DFT-r2SCAN predicts that monoclinic Sc3Zr4N8(111) surface (C2/m) has a γ_surf of 1.48 J/m^2.
DFT-r2SCAN predicts that the (311) surface of CeHf2O6 (Pbcn) has a γ_surf of 1.22 J/m^2.
DFT-r2SCAN gives hexagonal KZnP(11-22) surface (P63/mmc) a γ_surf of 0.57 J/m^2.
DFT-r2SCAN gives the (111) surface of Y8PdIn7O24 (P-1) a γ_surf of 1.22 J/m^2.